Calculated properties

formula, space group, system, functional, remark, A_iso(⁵⁵Mn) [MHz], ⁵⁵Mn dipolar HFC constant (A∥ − A_iso)/2 [MHz]
alpha-alumina, R-3c, "Mn at the Al position (MnAl), charge -1, spin 5/2, about C3 symmetry, nucleus: Mn with 6 O at 1.99 to 2.21 Å, part of the defect and with the most spin", r2SCAN on HSE06 geometries, "transition-metal guests' couplings missed their lab check; the orbital term is left out, and may be large", -120, -1.35
α-gallium nitride, -, "Mn-Li pair (Mn_Ga–Li_i), charge +1, spin 2, about C1 symmetry, nucleus: Mn with 4 N at 1.91 to 2.13 Å and 1 Li at 2.35 Å, part of the defect and with the most spin", PBEsol on HSE06 geometries, "transition-metal guests' couplings missed their lab check; the orbital term is left out, and may be large", -65.0, 18.3